DFT results

Formula & Symmetry & Case & Method & Remark & Result \\
\hline
W3NbC4 & Amm2 & - & PBEsol & - & lowest optical phonon at the zone centre (negative if imaginary) 167.4 cm⁻¹; electron-phonon coupling constant λ 0.325; electrons' mean free path at 300 K 9.242 nm \\
YMnSi & P4/nmm & - & vdW-DF-cx & - & density of states within about 0.2 eV of the Fermi level 0.789 states/eV per atom; spin polarisation near the Fermi level -39.11 %; largest spin moment on one atom 2.129 μB \\
Sc$_{2}$ZrIn & P4/mmm & - & LAK & - & theoretical band gap 0.00 eV \\
BaSeBr & Immm & -1.5% [010] uniaxial strain & r2SCAN & - & volume 36.8 Å³/atom \\
PtSi$_{2}$ & Cmce & fixed NiSi$_{2}$ cell & HSE06 & - & theoretical band gap 0.00 eV \\
LaInTe & P4/nmm & - & PET-OMat-S (machine-learned potential) & - & bulk modulus 42 GPa \\
Y$_{2}$Ga$_{2}$AlN$_{5}$ & R$\bar{3}$m & - & HSE06 & - & theoretical band gap 2.03 eV \\
ordered Ba$_{0.2}$Ca$_{0.8}$O & C2/m & - & PBEsol & - & formation energy -2.92 eV/atom \\
Heusler TiCu$_{2}$Al & - & - & HSE06 & without LO-TO splitting & highest zone-center phonon 291 cm-1 \\
Au2Ge2BiSb & Pm & -1% uniaxial strain along [001] & HSEsol & doubtful: it relaxed to a cell whose proportions differ from the given one's by over 8% & theoretical band gap 0.00 eV \\
Ba$_{2}$PbS$_{3}$ & P$\bar{3}$m1 & - & r2SCAN+SOC & - & electron effective mass 0.41 m_e \\
Sc$_{4}$TiO$_{8}$ & C2/m & biaxial ε$_{∥}$ = -1.5%, (010) plane & r2SCAN & - & lowest optical phonon at the zone centre (negative if imaginary) -213.3 cm⁻¹; mean electronic relative permittivity 4.495; long-wavelength refractive index (mean over directions) 2.120 \\
Sr2CN2BrI & Cm & - & PBEsol & - & formation energy -1.42 eV/atom \\
PbSnO$_{3}$ & Pnma & - & PBEsol & - & formation energy -1.46 eV/atom \\
Zn2SnGeP4 & I-4 & - & MS-B86bl & doubtful: it includes the strain energy of another functional's geometry & formation energy -0.17 eV/atom \\
LiAu2Si & Fm-3m & - & HSE06 & - & volume 15.1 Å³/atom \\